First-principles data

Within PBEsol at r2SCAN's lattice, the (N_O + N_O) complex in MgO (magnesium oxide) in #225 (q = +2, D2h) is found to have a N-N bond distance at the defect site of 1.311 Å.
Within RPBE, the (Mg_B + N_B) complex in hexagonal BN (q=+2, site symmetry C1, expt. lattice) is found to have a minimum N-N bond distance at the defect site of 1.284 Å.